{"formula": "Li4Sr3Sn2N6", "sg": "C2/m", "xc": "DFT (r2SCAN)", "volume [Å³/atom]": 14.5}
{"formula": "Cs2PbZnCl6", "sg": "Fm-3m", "xc": "r²SCAN+rVV10", "volume [Å³/atom]": 29.4}